Simulation summary

At the r2SCAN+D3(BJ) level, Hf3ZrS5Se3 (P3m1) shows a length of lattice vector a of 3.682 Å and a lattice parameter c of 23.99 Å.
At the DD-r2SCANH level, tetragonal PtS shows a calculated maximum gap around the Fermi energy of 1.360 eV and a calculated energy gap between occupied and unoccupied states of 1.360 eV. When it is measured, the optical gap is 0.8 eV (tetragonal, B17, polycrystal).
According to PBEsol, AlGaHf(1 0 0) (P4/nmm) (3.8 Å slab) has a specific surface energy of 1.77 J m⁻².
According to SCAN, FeSi (Pm-3m) has a calculated band gap of 0.00 eV. When FeSi (B20, P213) is measured, the band gap is 0.06 eV (approximate value).
According to PBEsol, the (110) surface of Hf2MnRh (P4/mmm) (4.5 Å film) has a calculated band gap of 0.00 eV.
According to HSE06, PdSr₂Ba₃(1 0 0) (Immm) (8.7 Å slab) has a vacuum work function of 2.42 eV.
According to rev-vdW-DF2, W₃Se₃S₂Te (Cm) has a m_e* of 0.59 m0.
According to r2SCAN+SOC, Zr₂ScMg (P4mm) (remark: doubtful: it includes the strain energy of another functional's geometry) has a heat of formation of -0.01 eV per atom.
According to BEEF-vdW, Te substituting for As in a sheet of GeAsSe (1 in 12) (remark: doubtful: it includes the strain energy of another functional's geometry) has a substitution energy E_sub of 0.58 eV.
According to PBEsol, a neutral Ga antisite on the Zn site (4-fold site) in GaZn₃Pt₄Sr₂ (P-4m2) (30-site supercell) has a density of electronic states g(E) within roughly 0.4 eV on either side of the Fermi level of 0.346 states/eV per atom.
According to GW (G₀W₀@r2SCAN), AgSrTeF (P4/nmm) has a calculated smallest valence-to-conduction band gap at the same k-point of 2.451 eV.
According to MVS, ULiN₂ (I4₁/amd) has a density of electronic states g(E) within roughly 0.4 eV on either side of the Fermi level of 0.442 states/eV per atom, a spin polarization near the Fermi level of 92.68 % and a largest on-site spin moment of 1.122 μ_B.
According to r²SCAN, a Cl substitutional on C in InMo₄GeC₂ (P-6m2) (1 in every 8 substituted) has a substitution energy E_sub of 2.52 eV.
According to r²SCAN, MgC₂(1 1 0) (P4₂/mnm) (11.1 Å slab) has an electron affinity (EA) of 3.71 eV.
At the PBEsol level, IrCaO₃(0001) (R-3) (9.7 Å slab) shows an ionization energy of 4.90 eV.
At the MS0 level, NbTi(1 1 0) (Pm-3m) (4.6 Å slab) shows a vacuum work function of 4.37 eV.
At the PBEsol level, RuTi₃Zr₂N₆(0 1 0) (C2/m) (4.6 Å slab) shows a specific surface energy of 2.73 J m⁻².
At the r2SCAN+SOC level, YAu8Al2 (C2/m) shows a density of electronic states g(E) within roughly 0.4 eV on either side of the Fermi level of 0.274 states/eV per atom.
At the r²SCAN level, Pd₂ZrLa(1 1 0) (P4/mmm) (9.5 Å slab) shows a vacuum work function of 3.04 eV.
According to HSE06, Ni₂PtRu(1 1 0) (P4/mmm) (11.2 Å slab) (remark: doubtful: it includes the strain energy of another functional's geometry) has a specific surface energy of 2.54 J m⁻².
At the HSE06 level, MoO₃ (Pnna) shows a calculated maximum gap around the Fermi energy of 3.087 eV and a calculated energy gap between occupied and unoccupied states of 3.087 eV. As measured, MoO3 (Pnma) has a band gap of 2.9 eV.
At the MACE-MPA-0 (machine-learned potential) level, CoMnO₄(1 1 0) (Imma) (4.0 Å slab) shows a specific surface energy of 0.82 J m⁻².
According to PBEsol, SnCu₂Pd₆Sr₄Sb₇ (Imm2) (dopants far apart) (remark: doubtful: the cells may differ in a second way, such as a distortion that only some of them made, so their differences needn't come from the stated change) has a pair interaction energy (negative = attractive) of -0.057 eV.
At the r²SCAN level, NiPdLaSb₂ (P4/nmm) shows a heat of formation of -0.88 eV per atom.
According to r2SCAN-L, ordered SrMg₂In₀.₅Ga₁.₅ (P-4m2) has a density of electronic states g(E) within roughly 0.4 eV on either side of the Fermi level of 0.527 states/eV per atom.
According to PET-OMAD-S (machine-learned potential), the (101) surface of HfTi2Al4 (I4/mmm) (16.6 Å film) has a specific surface energy of 1.79 J m⁻².
According to r²SCAN, a neutral Ge vacancy (site 4 of 5) in Sn₂Ge₅C (Pm) (32-site supercell) has a density of electronic states g(E) within roughly 0.4 eV on either side of the Fermi level of 0.205 states/eV per atom.
At the r²SCAN level, a neutral Ga vacancy in GaHf₃N (Cmcm) (30-atom simulation cell, with respect to the elemental phases) shows a defect formation enthalpy ΔH_f of 3.04 eV.
According to PBEsol, a neutral Ti vacancy (13-fold site) in Co₂IrTi₃ (P4/mmm) (24-site supercell) has a density of electronic states g(E) within roughly 0.4 eV on either side of the Fermi level of 0.957 states/eV per atom, a spin polarization near the Fermi level of 10.52 % and a largest on-site spin moment of 0.880 μ_B.
At the HSE06+D3 level, a sheet of AsS2 (C2) (3 layers) shows an average nearest-neighbor distance ⟨d_NN⟩ of 2.173 Å, a thickness excluding van der Waals radii of 12.82 Å and a mean spacing of neighbouring layers of 5.057 Å.
According to LDA, MoO2 (Fm-3m) has a largest on-site spin moment of 0.000 μ_B.
According to r²SCAN, a neutral Ti vacancy in CoMoVTi (F-43m) (32-site supercell) has a density of electronic states g(E) within roughly 0.4 eV on either side of the Fermi level of 0.714 states/eV per atom.